DFT results

ωB97X-D3(BJ) run on the reactant complex of the gas-phase ligand exchange GeH(CH3)3 + Al(CH3)3 → Ge(CH3)4 + AlH(CH3)2, singlet finished: entropy relative to the separated reactants at 298 K and 1 bar = -152.1 J/(mol K), bond length d_Ge–Al of the additional bond between the two reacting species = 3.22 angstrom, Mayer bond order for the additional inter-reactant Ge-Al bond = 0.12, overall charge on the first reactant's atoms by Hirshfeld (stockholder) partitioning = 0.19 e
ωB97X-D3(BJ) run on pre-reactive complex for the protonolysis reaction AlH(CH₃)F + HF → AlHF₂ + CH₄ in the gas phase, spin multiplicity 1 finished: entropy relative to the separated reactants at 298 K and 1 bar = -126.0 J/(mol K), overall charge on the first reactant's atoms by Hirshfeld (stockholder) partitioning = -0.14 e
ωB97X-D3(BJ) run on reactant complex of the gas-phase protolysis Ru(acac)2(CO)2 + HCOOH → Ru(HCOO)(acac)(CO)2 + Hacac, singlet; Hacac: acetylacetone (enol), acac: acetylacetonate finished: entropy relative to the separated reactants at 298 K and 1 bar = -169.2 J/(mol K), overall charge on the first reactant's atoms by Hirshfeld (stockholder) partitioning = 0.08 e
ωB97X-D3(BJ) run on reactant complex of the gas-phase oxidative addition Rh(EtCp)(CO) + SiH2Cl2 → Rh(SiH2Cl)(EtCp)Cl(CO), spin multiplicity 1 finished: entropy relative to the separated reactants at 298 K and 1 bar = -177.2 J/(mol K), overall charge on the first reactant's atoms by Hirshfeld (stockholder) partitioning = -0.09 e
ωB97X-D3(BJ) run on the reactant complex of the gas-phase protolysis AlH(CH3)2 + HN(CH3)2 → Al(N(CH3)2)(CH3)2 + H2, singlet finished: entropy relative to the separated reactants at 298 K and 1 bar = -173.4 J/(mol K), overall charge on the first reactant's atoms by Hirshfeld (stockholder) partitioning = -0.33 e
ωB97X-D3(BJ) run on reactant complex of the gas-phase oxidative addition Ir(Me-amd)(CO)₂ + CH₃OH → IrH(Me-amd)(CH₃O)(CO)₂, singlet; Me-amd: N,N'-dimethylacetamidinate finished: entropy relative to the separated reactants at 298 K and 1 bar = -142.3 J/(mol K), overall charge on the first reactant's atoms by Hirshfeld (stockholder) partitioning = 0.05 e
ωB97X-D3(BJ) run on post-reaction complex for the gas-phase ligand metathesis In(CH₃)₃ + BBr₃ → In(CH₃)₂Br + BBr₂CH₃, spin multiplicity 1 finished: entropy relative to the separated reactants at 298 K and 1 bar = -187.0 J/(mol K), bond length d_In–Br of the additional bond between the two reacting species = 2.69 angstrom, Mayer bond order for the additional inter-reactant In-Br bond = 0.45, bond length d_H–B of the additional bond between the two reacting species = 2.24 angstrom, Mayer bond order for the additional inter-reactant H-B bond = 0.12, overall charge on the first reactant's atoms by Hirshfeld (stockholder) partitioning = 0.17 e
ωB97X-D3(BJ) run on the reactant complex of the gas-phase addition WO2Cl2 + HCOOH → WO(HCOO)(OH)Cl2, singlet finished: entropy relative to the separated reactants at 298 K and 1 bar = -170.2 J/(mol K), overall charge on the first reactant's atoms by Hirshfeld (stockholder) partitioning = -0.12 e
ωB97X-D3(BJ) run on pre-reactive complex for the protonolysis reaction ReCl₅ + H₂O₂ → Re(OOH)Cl₄ + HCl in the gas phase, triplet electronic state finished: entropy relative to the separated reactants at 298 K and 1 bar = -156.5 J/(mol K), overall charge on the first reactant's atoms by Hirshfeld (stockholder) partitioning = -0.15 e, excess of spin-up over spin-down electrons on the first reactant's atoms = 1.99